We ran HSE06 band edges on the r2SCAN+rVV10 line-up on a shorted capacitor of polar (Pca21) ZrO2 (001) between N-ended VN(111) electrodes (8 cation planes thick, rock-salt VN strained to fit the film, abrupt single-domain model, polarization counted from cubic fluorite) (remark: this method missed its lab check; the electrode is strained by up to 5.0%; an electrode reconstructed) and found that its Φ_p (P pointing toward the interface) is 2.38 eV. When a ferroelectric o-phase (Pca21) Hf0.5Zr0.5O2 (001) layer between two grounded Pt (111) contacts (8 cation planes thick, ordered alloy, fcc Pt strained to fit the film, abrupt single-domain model, polarization counted from cubic fluorite) is calculated with LDA on r2SCAN+rVV10 geometries (remark: the same calculation in HSE06 missed its lab check; the electrode is strained by up to 5.7%; an electrode reconstructed), the Φ_p (P pointing toward the interface) is 1.28 eV.